r²SCAN+rVV10 with HSE06 band edges predicts that PtSe$_2$/SnS bilayer (remark: this method failed a lab check: barrier for holes) has a valence band discontinuity ΔE$_v$ (positive if higher in SnS) of 0.508 eV.
r²SCAN+rVV10 with HSE06 band edges predicts that monoclinic Sc$_2$Si$_2$O$_7$ (110) with a cubic ZrRh$_3$ (100) overlayer (remark: this method failed a lab check: a barrier's change between two metals on one substrate) has an n-type Schottky barrier of 1.63 eV and a p-type Schottky barrier of 4.76 eV.